Computed values

We ran r2SCAN with HSE06 band edges on carbon in an interstitial position in t-hafnium(IV) oxide (in the growth that favours it most, with chemical potentials relative to the elements of 0 eV for C) (remark: a lower state may be missing; not checked against measurements) and found that its ΔEf(q = -2) with the Fermi energy at the VBM is 12.91 eV.

When a titanium dopant on a bismuth site in BiSbTe₃ [P2/m] (an ordered alloy, in the growth that favours it most, with chemical potentials relative to the elements of -2.07 eV for Ti and -0.34 eV for Bi) is calculated with r2SCAN+rVV10 with HSE06 band edges (remark: an unsure finite-size correction; not checked against measurements), the ΔEf(q = +1) with the Fermi energy at the VBM is 0.26 eV, the ΔEf(q = 0) with the Fermi energy at the VBM is 0.62 eV, the ΔEf(q = -1) with the Fermi energy at the VBM is 1.27 eV and the midgap formation energy is 0.56 eV.

When a vanadium dopant on an aluminum site in ordered Ga₀.₅Al₀.₅Sb [P4̄m2] (an ordered alloy, in the growth that favours it most, with chemical potentials relative to the elements of -0.36 eV for V and -0.36 eV for Al) is calculated with r2SCAN+rVV10 with HSE06 band edges (remark: a lower state may be missing; not checked against measurements), the ΔEf(q = +2) with the Fermi energy at the VBM is 2.22 eV.

When manganese in an interstitial position in zircon-type ZrSiO₄ (in the growth that favours it most, with chemical potentials relative to the elements of -0.03 eV for Mn) is calculated with r2SCAN with HSE06 band edges (remark: a lower state may be missing; not checked against measurements), the ΔEf(q = +2) with the Fermi energy at the VBM is -4.42 eV, the ΔEf(q = +1) with the Fermi energy at the VBM is -0.46 eV, the ΔEf(q = 0) with the Fermi energy at the VBM is 4.68 eV, the ΔEf(q = -1) with the Fermi energy at the VBM is 10.69 eV, the ΔEf(q = -2) with the Fermi energy at the VBM is 16.64 eV and the ΔEf(q = -3) with the Fermi energy at the VBM is 22.44 eV.

We ran r2SCAN with HSE06 band edges + a polaron self-interaction correction on a calcium dopant on a zirconium site in ordered Hf₀.₅Zr₀.₅O₂ [P2₁] (an ordered alloy, in the growth that favours it most, with chemical potentials relative to the elements of -5.74 eV for Ca and -9.04 eV for Zr) (remark: not checked against measurements) and found that its ΔEf(q = -1) with the Fermi energy at the VBM is 4.39 eV.

When a magnesium dopant on a molybdenum site in 2H-molybdenum(IV) telluride [P6₃/mmc] (in the growth that favours it most, with chemical potentials relative to the elements of -1.96 eV for Mg and -0.73 eV for Mo) is calculated with r2SCAN+rVV10 with HSE06 band edges (remark: the defect may not keep this charge in a larger cell; not checked against measurements), the ΔEf(q = +2) with the Fermi energy at the VBM is 3.26 eV.

We ran r2SCAN+rVV10 with HSE06 band edges on a hafnium dopant on a magnesium site in ordered Mg₀.₇₅Cd₀.₂₅Te [P4̄3m] (an ordered alloy, in the growth that favours it most, with chemical potentials relative to the elements of -0.87 eV for Hf and -1.02 eV for Mg) (remark: not checked against measurements) and found that its ΔEf(q = +2) with the Fermi energy at the VBM is -1.04 eV, its ΔEf(q = +1) with the Fermi energy at the VBM is 0.46 eV, its ΔEf(q = 0) with the Fermi energy at the VBM is 2.71 eV, its ΔEf(q = -1) with the Fermi energy at the VBM is 5.30 eV, its ΔEf(q = -2) with the Fermi energy at the VBM is 8.65 eV and its midgap formation energy is 1.72 eV.

We ran r2SCAN with HSE06 band edges on a platinum dopant on a tantalum site in Aurivillius-phase strontium bismuth tantalum oxide [Cmc2₁] (in the growth that favours it most, with chemical potentials relative to the elements of -0.04 eV for Pt and -8.86 eV for Ta) (remark: a lower state may be missing; not checked against measurements) and found that its ΔEf(q = -2) with the Fermi energy at the VBM is 6.05 eV and its ΔEf(q = -3) with the Fermi energy at the VBM is 9.37 eV.

We ran r2SCAN with HSE06 band edges on P on As's site in InAl3As4 [P-43m] (an ordered alloy, in the growth that favours it most, with chemical potentials relative to the elements of -0.24 eV for P and 0 eV for As) (remark: not checked against measurements) and found that its ΔEf(q = 0) with the Fermi energy at the VBM is 0.11 eV and its midgap formation energy is 0.11 eV.

We ran r2SCAN with HSE06 band edges on silver in an interstitial position in ordered Mg₀.₅Zn₀.₅O [Pmc2₁] (an ordered alloy, in the growth that favours it most, with chemical potentials relative to the elements of 0 eV for Ag) (remark: a lower state may be missing; an unsure finite-size correction; not checked against measurements) and found that its ΔEf(q = +2) with the Fermi energy at the VBM is 0.66 eV.

We ran r2SCAN with HSE06 band edges on a lead dopant on an aluminum site in Al₇BN₈ [Cm] (an ordered alloy, on the 4b site with 4 N neighbours at a mean 1.90 Å, in the growth that favours it most, with chemical potentials relative to the elements of 0 eV for Pb and -2.23 eV for Al) (remark: the host itself is unstable; the chemical potentials are unsure; not checked against measurements) and found that its ΔEf(q = +1) with the Fermi energy at the VBM is 1.55 eV, its ΔEf(q = 0) with the Fermi energy at the VBM is 4.74 eV, its ΔEf(q = -1) with the Fermi energy at the VBM is 8.23 eV, its ΔEf(q = -2) with the Fermi energy at the VBM is 13.37 eV, its ΔEf(q = -3) with the Fermi energy at the VBM is 18.50 eV and its midgap formation energy is 4.09 eV.

We ran r2SCAN+rVV10 with HSE06 band edges on phosphorus in an interstitial position in stibnite diantimony trisulfide [Pnma] (in the growth that favours it most, with chemical potentials relative to the elements of 0 eV for P) (remark: a lower state may be missing; an unsure finite-size correction; not checked against measurements) and found that its ΔEf(q = +5) with the Fermi energy at the VBM is -2.89 eV.